Relaxed structures from a DFT study of atomic C adsorbed on Al/Co-terminated CoAl(110) precovered with 6.6 AlCl per nm²

They can include metastable forms and reference structures, such as a clean host or a free molecule. Learned potentials proposed many of the starting structures, and made any amorphous part.

A slab (Al38CCl6Co32), relaxed in rev-vdW-DF2 with the first 32 atoms held:
77
Lattice="9.8332 0 0 -3.2777 9.2708 0 0 0 22.5" pbc="T T F"
Al 0 0 6
Co 2.458 0 6
Al 4.917 0 6
Co 7.375 0 6
Co -0.819 2.318 6
Al 1.639 2.318 6
Co 4.097 2.318 6
Al 6.555 2.318 6
Al -1.639 4.635 6
Co 0.819 4.635 6
Al 3.278 4.635 6
Co 5.736 4.635 6
Co -2.458 6.953 6
Al 0 6.953 6
Co 2.458 6.953 6
Al 4.917 6.953 6
Co 0.819 1.159 8.007
Al 3.278 1.159 8.007
Co 5.736 1.159 8.007
Al 8.194 1.159 8.007
Al 0 3.477 8.007
Co 2.458 3.477 8.007
Al 4.917 3.477 8.007
Co 7.375 3.477 8.007
Co -0.819 5.794 8.007
Al 1.639 5.794 8.007
Co 4.097 5.794 8.007
Al 6.555 5.794 8.007
Al -1.639 8.112 8.007
Co 0.819 8.112 8.007
Al 3.278 8.112 8.007
Co 5.736 8.112 8.007
Al 0.003 0.003 10.033
Co -0.793 2.291 9.997
Al 1.658 2.3 10.025
Al 6.571 2.339 9.96
Co 0.824 4.616 9.981
Al 3.28 4.639 10.033
Al 8.192 4.632 9.982
Co 5.701 4.651 9.997
Al -0.024 6.919 9.977
Co 2.447 6.964 10.04
Al 4.893 6.965 10.025
Co 7.355 6.95 9.981
Co -0.805 9.264 10.04
Al 4.932 0.022 10.062
Co 7.395 0.013 10.052
Co 4.103 2.341 10.052
Al -0.018 3.478 11.933
Co 7.39 3.498 11.921
Al 1.596 5.742 11.944
Al 6.563 5.778 11.933
Al -1.673 8.054 11.944
Co 5.884 1.368 12.031
Al 3.302 1.179 12.072
Al 8.235 1.223 12.122
Co 2.434 3.486 12.112
Al 4.963 3.536 12.122
Co -0.863 5.732 12.077
Co 0.684 7.921 12.056
Al 3.289 8.142 12.072
Co 5.753 8.092 12.112
Co 0.853 1.143 12.164
Co 4.071 5.82 12.164
C 4.927 0.015 12.541
Al 8.045 4.425 13.901
Al 1.447 2.446 14.032
Al 3.076 4.762 14.031
Al 5.101 6.815 14.032
Al -0.069 6.857 13.976
Al -3.092 9.123 14.031
Cl -0.414 3.303 15.429
Cl 6.53 5.346 15.428
Cl 1.585 6.165 15.438
Cl -1.271 8.185 15.438
Cl 3 3.077 15.7
Cl 5.178 8.49 15.7

A slab (Al38CCl6Co32), relaxed in rev-vdW-DF2 with the first 32 atoms held:
77
Lattice="9.8332 0 0 -3.2777 9.2708 0 0 0 22.5" pbc="T T F"
Al 0 0 6
Co 2.458 0 6
Al 4.917 0 6
Co 7.375 0 6
Co -0.819 2.318 6
Al 1.639 2.318 6
Co 4.097 2.318 6
Al 6.555 2.318 6
Al -1.639 4.635 6
Co 0.819 4.635 6
Al 3.278 4.635 6
Co 5.736 4.635 6
Co -2.458 6.953 6
Al 0 6.953 6
Co 2.458 6.953 6
Al 4.917 6.953 6
Co 0.819 1.159 8.007
Al 3.278 1.159 8.007
Co 5.736 1.159 8.007
Al 8.194 1.159 8.007
Al 0 3.477 8.007
Co 2.458 3.477 8.007
Al 4.917 3.477 8.007
Co 7.375 3.477 8.007
Co -0.819 5.794 8.007
Al 1.639 5.794 8.007
Co 4.097 5.794 8.007
Al 6.555 5.794 8.007
Al -1.639 8.112 8.007
Co 0.819 8.112 8.007
Al 3.278 8.112 8.007
Co 5.736 8.112 8.007
Co 2.472 0.025 10.043
Al 4.933 0.024 9.956
Al 1.642 2.324 10.025
Co 4.064 2.347 10.018
Al 6.551 2.317 9.988
Co 9.012 2.291 9.993
Co 0.806 4.64 10.037
Co 5.698 4.631 10.003
Al 8.167 4.598 9.98
Al 3.251 4.656 10.036
Co -2.439 6.935 10.017
Al 0.015 6.969 10.049
Al 4.915 6.955 10.024
Al -3.253 9.255 10.008
Co 4.13 9.251 10.004
Co 2.478 6.973 10.058
Co 5.744 1.176 11.912
Al -0.049 3.422 11.941
Al 6.529 5.746 11.935
Al 8.19 1.141 11.991
Al 4.89 3.485 11.995
Al 1.616 5.827 12.043
Al -1.599 8.105 12.026
Co 0.96 8.312 12.02
Co 0.809 1.165 12.084
Al 3.327 1.213 12.121
Co 7.308 3.405 12.082
Co -0.958 5.586 12.075
Co 5.815 8.082 12.078
Al 3.325 8.198 12.122
Co 2.42 3.497 12.186
Co 4.085 5.844 12.18
C 0.004 6.962 12.555
Al 6.347 2.092 13.86
Al 0.027 -0.001 13.966
Al 1.418 2.414 14.019
Al 8.096 4.499 13.982
Al 3.254 4.681 14.011
Al 5.159 6.877 14.012
Cl -0.187 3.631 15.449
Cl 6.825 5.751 15.435
Cl 1.573 0.758 15.645
Cl 5.032 8.542 15.637
Cl 6.027 2.151 15.957
Cl 3.213 4.89 16.138

A slab (Al38Cl6Co32), relaxed in rev-vdW-DF2 with the first 32 atoms held:
76
Lattice="9.8332 0 0 -3.2777 9.2708 0 0 0 22.5" pbc="T T F"
Al 0 0 6
Co 2.458 0 6
Al 4.917 0 6
Co 7.375 0 6
Co -0.819 2.318 6
Al 1.639 2.318 6
Co 4.097 2.318 6
Al 6.555 2.318 6
Al -1.639 4.635 6
Co 0.819 4.635 6
Al 3.278 4.635 6
Co 5.736 4.635 6
Co -2.458 6.953 6
Al 0 6.953 6
Co 2.458 6.953 6
Al 4.917 6.953 6
Co 0.819 1.159 8.007
Al 3.278 1.159 8.007
Co 5.736 1.159 8.007
Al 8.194 1.159 8.007
Al 0 3.477 8.007
Co 2.458 3.477 8.007
Al 4.917 3.477 8.007
Co 7.375 3.477 8.007
Co -0.819 5.794 8.007
Al 1.639 5.794 8.007
Co 4.097 5.794 8.007
Al 6.555 5.794 8.007
Al -1.639 8.112 8.007
Co 0.819 8.112 8.007
Al 3.278 8.112 8.007
Co 5.736 8.112 8.007
Co 2.452 0.023 10.008
Al 4.928 0.017 10.009
Al 9.83 0.007 10.037
Al 1.643 2.312 10.037
Co 4.07 2.337 10.031
Al 6.544 2.302 10.009
Co 9.02 2.295 10.008
Al -1.639 4.635 9.991
Co 0.822 4.634 9.985
Al 3.285 4.634 10.037
Co 5.713 4.634 10.008
Al 0.001 6.954 9.991
Co 2.482 6.955 10.008
Al 4.909 6.955 10.037
Co 7.373 6.955 9.985
Co 4.125 9.252 10.031
Co 5.736 1.159 11.948
Al -0.021 3.495 11.937
Co 7.387 3.494 11.95
Al 1.614 5.809 11.937
Al 6.58 5.781 11.937
Al -1.617 8.094 11.937
Co 0.808 8.095 11.949
Al 3.327 1.121 12.124
Al 8.145 1.197 12.124
Al 4.969 3.443 12.124
Co 2.426 3.5 12.112
Co -0.819 5.794 12.082
Al 3.225 8.146 12.124
Co 5.769 8.089 12.112
Co 0.819 1.159 12.163
Co 4.097 5.795 12.162
Al 8.096 4.496 13.908
Al 0.099 7.094 13.908
Al 1.445 2.465 14.029
Al 3.074 4.771 14.03
Al 5.12 6.819 14.029
Al -3.082 9.125 14.029
Cl -0.383 3.355 15.433
Cl 6.569 5.393 15.433
Cl 1.625 6.198 15.433
Cl -1.254 8.234 15.433
Cl 3.01 3.088 15.696
Cl 5.186 8.503 15.696
